Simulation summary

α-cristobalite SiO2(101) surface with 4.9 single silanols/nm², etch step (*O)3Si(SH) + H2O(g) → (*O)2Si(OH)(SH) + *OH (H2O breaking the Si-O back bond), 1.63 nm² cell; RPBE//r2SCAN+rVV10 (remark: r2SCAN+rVV10 missed its lab check on barriers); activation energy from the adsorbed state: 2.08 eV